First-principles data

Crystal  Space group  Functional  Result
Na2Ag2HgCl6  C2/m  r2SCAN with spin–orbit coupling  magnitude of the valence-band spin splitting 0.00 meV; valence-band spin-splitting constant 0.00 eV Å; spin splitting of the conduction band 0.00 meV; spin-splitting coefficient αCB 0.00 eV Å
Li3YI6  C2  r2SCAN+rVV10  enthalpy of formation -1.47 eV per atom
La2MgGa6  P-3m1, No. 164  r²SCAN  single-crystal elastic constant C11 115 GPa; single-crystal elastic constant C12 36.1 GPa; single-crystal elastic constant C13 43.5 GPa; single-crystal elastic constant C33 139 GPa; single-crystal elastic constant C44 54.3 GPa; single-crystal elastic constant C14 -5.6 GPa
NbRhGe  P-6m2, No. 187  r²SCAN  closest Rh–Ge contact distance 2.48 Å; closest Nb–Rh contact distance 2.86 Å
ScGaSn2  P4/mmm  r²SCAN  ωp 6.41 eV; vF,rms 9.25 ×10⁵ m/s; resistivity–mean free path product (ρλ) 11.8 ×10⁻¹⁶ Ω m²; min. plasma freq. 5.43 eV; maximum plasma energy ħω_p 6.85 eV; ρ × λ (best axis) 10.5 ×10⁻¹⁶ Ω m²
C9H13CuIN9S3  P-1, No. 2  r2SCAN+rVV10  copper electric field gradient (Vzz) 7.21 ×10²¹ V/m²; asymmetry parameter of the electric field gradient at Cu 0.12; magnitude of CQ(Cu) 38.3 MHz; maximum copper nuclear quadrupole resonance (NQR) frequency 19.2 MHz; iodine electric field gradient (Vzz) 13.1 ×10²¹ V/m²; asymmetry parameter of the electric field gradient at I 0.58
PdCl5  P-1, No. 2  r2SCAN+rVV10  shortest Cl–Cl distance 2.28 Å; closest Pd–Cl contact distance 2.33 Å
Sr5Au3  I4/mcm  r²SCAN  density of states at the Fermi energy 0.56 per eV per atom
YPt2In2  P4/nmm  r²SCAN  DOS(EF) (with SOC) 0.44 per eV per atom
La2Cu3Si5  Ibam  r²SCAN  closest Cu–Si contact distance 2.40 Å; closest La–Si contact distance 3.10 Å
V5Rh4Pt  P4/mmm, No. 123  r²SCAN  maximum spin moment within an atomic sphere 0.80 μB
MgNiRh4Ga2  P4/mmm, No. 123  r²SCAN  single-crystal elastic constant C11 341 GPa; single-crystal elastic constant C12 108 GPa; single-crystal elastic constant C13 142 GPa; single-crystal elastic constant C33 296 GPa; single-crystal elastic constant C44 116 GPa; single-crystal elastic constant C66 76.6 GPa